Simulation summary

| Formula | Space group | Case | Functional | Remark | Result |
|---|---|---|---|---|---|
| silicon (Si) | - | H–C defect pair (H<sub>i</sub>–C<sub>Si</sub>), spin-polarized, total moment 0 μB at charge state +1 and 1 μB at charge state 0 | HSE06 | such values missed their lab check | ΔE<sub>rel</sub> at q = +1, initial geometry q = 0 0.10 eV; HR factor, q = +1, starting at the q = 0 geometry 3.5; accepting-mode phonon energy ħΩ for charge state +1, along the +1/0 configuration coordinate 30 meV; ΔE<sub>rel</sub> at q = 0, initial geometry q = +1 0.08 eV; HR factor, q = 0, starting at the q = +1 geometry 3.0; accepting-mode phonon energy ħΩ for charge state 0, along the +1/0 configuration coordinate 27 meV |
| monoclinic hafnia | P2<sub>1</sub>/c | As substitutional on O (AsO), O site surrounded by 4 Hf atoms averaging 2.20 Å away, m<sub>tot</sub>(q = +5) = 0 μB, m<sub>tot</sub>(q = +4) = 1 μB, q = +5 not in its ground-state configuration | HSE06 | it has rearranged away from the named sites; one charge is never the lowest (negative U); an unsure charge correction; such values missed their lab check | ΔE<sub>rel</sub> at q = +5, initial geometry q = +4 1.59 eV; HR factor, q = +5, starting at the q = +4 geometry 58; accepting-mode phonon energy ħΩ for charge state +5, along the +5/+4 configuration coordinate 24 meV; ΔE<sub>rel</sub> at q = +4, initial geometry q = +5 2.79 eV; HR factor, q = +4, starting at the q = +5 geometry 120; accepting-mode phonon energy ħΩ for charge state +4, along the +5/+4 configuration coordinate 22 meV |
| InGaZnO4 | P2/m | Ga on Zn's site next to a vacancy of O, with its cations ordered, on the O site with 3 In + 1 Zn neighbours at a mean 2.12 Å, net spin 0 μB at charge +3 and 1 μB at charge +2 | DD-r2SCAN | one charge is never the lowest (negative U); the pair isn't bound at some charges; such values missed their lab check | ΔE<sub>rel</sub> at q = +3, initial geometry q = +2 1.04 eV; HR factor, q = +3, starting at the q = +2 geometry 39; accepting-mode phonon energy ħΩ for charge state +3, along the +3/+2 configuration coordinate 22 meV; accepting-mode phonon energy ħΩ for charge state +2, along the +3/+2 configuration coordinate 21 meV; full width at half maximum of the emission band at 0 K for hole capture at charge +2 0.45 eV |
| beta-Si3N4 | P63/m | P on Si's site next to interstitial H, net spin 0 μB at charge +2 and 1 μB at charge +1, in a metastable form at charge +1 | HISS | one charge is never the lowest (negative U); the pair isn't bound at some charges; such values missed their lab check | ΔE<sub>rel</sub> at q = +2, initial geometry q = +1 2.09 eV; HR factor, q = +2, starting at the q = +1 geometry 33; accepting-mode phonon energy ħΩ for charge state +2, along the +2/+1 configuration coordinate 60 meV; ΔE<sub>rel</sub> at q = +1, initial geometry q = +2 1.12 eV; HR factor, q = +1, starting at the q = +2 geometry 18; accepting-mode phonon energy ħΩ for charge state +1, along the +2/+1 configuration coordinate 55 meV |
| 4H-silicon carbide | P6<sub>3</sub>mc | interstitial Ag (Ag<sub>i</sub>), spin magnetic moments of 1 and 0 μB in charge states 0 and -1, respectively, metastable in charge state 0 | r2SCAN | one charge is never the lowest (negative U); such values missed their lab check | ΔE<sub>rel</sub> at q = 0, initial geometry q = -1 0.42 eV; HR factor, q = 0, starting at the q = -1 geometry 7.2; accepting-mode phonon energy ħΩ for charge state 0, along the 0/-1 configuration coordinate 51 meV; ΔE<sub>rel</sub> at q = -1, initial geometry q = 0 0.40 eV; HR factor, q = -1, starting at the q = 0 geometry 6.5; accepting-mode phonon energy ħΩ for charge state -1, along the 0/-1 configuration coordinate 53 meV |
| alpha-quartz SiO2 | P3221 | Hg on Si's site, net spin 0 μB at charge 0 and 1 μB at charge -1, in a metastable form at charge 0 | DD-r2SCAN | a lower electronic state was found; such values missed their lab check | ΔE<sub>rel</sub> at q = 0, initial geometry q = -1 2.31 eV; ΔE<sub>rel</sub> at q = -1, initial geometry q = 0 1.91 eV |
| gallium nitride (GaN) | - | vacancy–Ca defect pair (VN–CaGa), spin-polarized, total moment 0 μB at charge state +2 and 1 μB at charge state +1 | HISS | such values missed their lab check | ΔE<sub>rel</sub> at q = +2, initial geometry q = +1 0.91 eV; HR factor, q = +2, starting at the q = +1 geometry 38; accepting-mode phonon energy ħΩ for charge state +2, along the +2/+1 configuration coordinate 21 meV; ΔE<sub>rel</sub> at q = +1, initial geometry q = +2 0.97 eV; HR factor, q = +1, starting at the q = +2 geometry 38; accepting-mode phonon energy ħΩ for charge state +1, along the +2/+1 configuration coordinate 23 meV |
| monoclinic gallium(III) oxide | - | As substitutional on O (AsO), at the O site with 4 Ga neighbors (average distance 2.01 Å), spin moment 1 μB in the +4 charge state and 0 μB in the +3 charge state | HISS | it has rearranged away from the named sites; one charge is never the lowest (negative U); an unsure charge correction; such values missed their lab check | ΔE<sub>rel</sub> at q = +4, initial geometry q = +3 1.71 eV; ΔE<sub>rel</sub> at q = +3, initial geometry q = +4 1.66 eV |
| α-aluminum oxide | - | interstitial Co (Co<sub>i</sub>), spin-polarized, total moment 0 μB at charge state -1 and 1 μB at charge state -2 | HISS | a lower electronic state was found; from an extrapolated curve; such values missed their lab check | ΔE<sub>rel</sub> at q = -2, initial geometry q = -1 3.19 eV |
| monoclinic ZrO2 | P21/c | Ge on Zr's site, net spin 0 μB at charge 0 and 1 μB at charge -1 | DD-r2SCAN | one charge is never the lowest (negative U); such values missed their lab check | ΔE<sub>rel</sub> at q = 0, initial geometry q = -1 2.07 eV; HR factor, q = 0, starting at the q = -1 geometry 47; accepting-mode phonon energy ħΩ for charge state 0, along the 0/-1 configuration coordinate 41 meV; accepting-mode phonon energy ħΩ for charge state -1, along the 0/-1 configuration coordinate 29 meV |